At the DFT-r2SCAN level, Ga4NP2As (space group R3m) (at 6 gigapascals) shows a lowest optical phonon at the zone centre (negative if imaginary) of 55.98 cm⁻¹.
According to rVV10, HfSeTe (space group P3m1) ((0001)-plane biaxial strain: +3%, cell clamped out of plane) has a lowest optical phonon at the zone centre (negative if imaginary) of 72.73 cm⁻¹.
According to DFT-r2SCAN, BaZnAg3 (space group I4mm) has a lowest optical phonon at the zone centre (negative if imaginary) of 29.53 cm⁻¹.
According to MACE-MPA-0 (machine-learned potential), InGa2BP4 (space group Pm) has a lowest optical phonon at the zone centre (negative if imaginary) of 63.10 cm⁻¹.
According to DFT-PBEsol, MgCdHgTe3 (space group Imm2) has a lowest optical phonon at the zone centre (negative if imaginary) of 25.90 cm⁻¹.
According to PET-MAD-S 1.6 (machine-learned potential), Sc4As3S (space group Cmmm) ((001) plane strained biaxially by +1%) has a lowest optical phonon at the zone centre (negative if imaginary) of 99.62 cm⁻¹.
According to DFT-PBEsol, Ca2PdCu (space group Fm-3m) has a lowest optical phonon at the zone centre (negative if imaginary) of 66.55 cm⁻¹, an electron-phonon coupling constant λ of 0.339 and an electrons' mean free path at 300 K of 10.59 nm.
According to DFT-PBEsol, RhPt5 (space group Cmmm) has a lowest optical phonon at the zone centre (negative if imaginary) of 107.0 cm⁻¹.
According to PET-OMat-S (machine-learned potential), Ba4Pt (space group P2/m) has a lowest optical phonon at the zone centre (negative if imaginary) of 35.39 cm⁻¹.
According to DFT-PBEsol, Mg3PI3 (space group Pm) has a lowest optical phonon at the zone centre (negative if imaginary) of 26.95 cm⁻¹, a mean electronic relative permittivity of 4.496 and a long-wavelength refractive index (mean over directions) of 2.120.
At the HSEsol level, AuSi (space group Immm) (on the lattice of CuSi) shows a lowest optical phonon at the zone centre (negative if imaginary) of 34.77 cm⁻¹.
At the DFT-PBEsol level, GeSi7C2 (space group R3m) (at 4 gigapascals) shows a lowest optical phonon at the zone centre (negative if imaginary) of 67.68 cm⁻¹.
At the DFT-r2SCAN level, Ga5P2As2Sb (space group R3m) shows a lowest optical phonon at the zone centre (negative if imaginary) of 40.83 cm⁻¹.
At the PET-OMAD-S (machine-learned potential) level, FeB (space group P-6m2) (+2.25% biaxial strain in the (11-20) plane, other dimensions held) shows a lowest optical phonon at the zone centre (negative if imaginary) of 513.8 cm⁻¹.
At the DFT-r2SCAN level, Al2AsSb (space group R3m) shows a lowest optical phonon at the zone centre (negative if imaginary) of 47.49 cm⁻¹, a mean lattice thermal conductivity at 300 K of 36.59 W/(m K), a lattice thermal conductivity across the c axis at 300 K of 41.83 W/(m K) and a mean lattice thermal conductivity at 300 K with a single isotope of each element of 37.21 W/(m K).
At the PET-OMat-S (machine-learned potential) level, LaSc2In3 (space group P4/mmm) (keeping the LaY2In3 lattice) shows a lowest optical phonon at the zone centre (negative if imaginary) of 55.60 cm⁻¹.
At the DFT-HSE06 level, MgCd2ZnS4 (space group R3m) shows a lowest optical phonon at the zone centre (negative if imaginary) of 38.54 cm⁻¹.
According to PET-OMat-S+D3(BJ) (machine-learned potential), In3Al2P3N2 (space group R3m) has a lowest optical phonon at the zone centre (negative if imaginary) of 29.57 cm⁻¹.
At the DFT-r2SCAN level, Pt2Al3 (space group I4/mmm) (keeping the Ru2Al3 lattice) shows a lowest optical phonon at the zone centre (negative if imaginary) of 80.75 cm⁻¹.
At the DFT-HSE06 level, MnCu2Al (space group Fm-3m) (keeping the MnNi2Al lattice) shows a lowest optical phonon at the zone centre (negative if imaginary) of 161.8 cm⁻¹.
At the BEEF-vdW level, α-ditantalum carbide shows a lowest optical phonon at the zone centre (negative if imaginary) of 122.5 cm⁻¹.
At the HISS level, YZrCu2 (space group Fm-3m) (remark: doubtful) shows a lowest optical phonon at the zone centre (negative if imaginary) of 94.14 cm⁻¹.
According to DFT-PBEsol, IrCuAl2 (space group P-6m2) (keeping the NiCuAl2 lattice) has a lowest optical phonon at the zone centre (negative if imaginary) of 94.46 cm⁻¹, a resistivity from phonons at 300 K (in the basal plane) of 17.20 μΩ cm, a resistivity from phonons at 300 K (along c) of 8.545 μΩ cm, an electron-phonon coupling constant λ of 0.575 and an electrons' mean free path at 300 K of 7.140 nm.
According to SevenNet-l3i5 (machine-learned potential), MgRh2CuB (space group P4/mmm) has a lowest optical phonon at the zone centre (negative if imaginary) of 29.67 cm⁻¹.